First-principles data

Formula  Space group  System  Functional  Remark  Result
Bi3Te2S2  C2/m  -  OFR2  -  DOS near EF (about ±0.2 eV) 0.408 states/eV per atom
HfCo2P2  I4/mmm  -  HSE06  -  DOS near EF (about ±0.2 eV) 0.220 states/eV per atom; spin polarization around the Fermi energy -17.54 %; highest spin moment of any atom 0.835 Bohr magnetons
PbNiBiF  P4/nmm  uniaxially strained by +1.5% along [001]  r²SCAN  doubtful: the k-mesh, or the interpolation on it, may be too coarse  DOS near EF (about ±0.2 eV) 0.580 states/eV per atom
Pd7PbP2  I4/mmm  -  LDA  doubtful  DOS near EF (about ±0.2 eV) 0.435 states/eV per atom
NbV₃Mo₂Si₂  Pmm2  -  rev-vdW-DF2  -  DOS near EF (about ±0.2 eV) 0.709 states/eV per atom
BaMg₂LaFe  P4/mmm  -  HSE06  -  DOS near EF (about ±0.2 eV) 0.488 states/eV per atom
Pb₂Se₃  R3̄c  -  rev-vdW-DF2  -  DOS near EF (about ±0.2 eV) 0.944 states/eV per atom
InGa₂AuP₄  P4̄2m  -  LAK  -  DOS near EF (about ±0.2 eV) 0.418 states/eV per atom